First-principles data

Calculations on the step along [001] on the (110) surface of Rh [Fm-3m] (unreconstructed, one layer high) with r²SCAN+rVV10 on rescaled PBEsol geometries (remark: this method missed its lab check; not converged with the slab's thickness or the k-mesh; run without spin, though a magnetic state lies lower; sensitive to numerical error, as the lowest step costs so little) yield a step line energy normalised by that of a step running along [1-10] of 14.89.